DFT results

With GGA-PBEsol, we obtain for the (110) face of In1 Ni1 Y2 (space group #123) (7.2 Å film) an electronic DOS in a window of about ±0.2 eV centered on the Fermi energy of 0.857 states/eV per atom.

With GGA-PBEsol, we obtain for Co5 Pt6 W1 (space group #65) a net magnetic moment μ of 0.74 μB/atom.

Calculations on a neutral silicon vacancy (next to 8 Mo and 2 Ta) in Mo4 Si3 Ta1 (space group #15) (32-atom cell) with r2SCAN+SOC yield an electronic DOS in a window of about ±0.4 eV centered on the Fermi energy of 0.592 states/eV per atom.

Calculations on C5 Hf2 Mo1 Ti2 (space group #166) with r2SCAN+SOC yield an electronic DOS in a window of about ±0.4 eV centered on the Fermi energy of 0.225 states/eV per atom.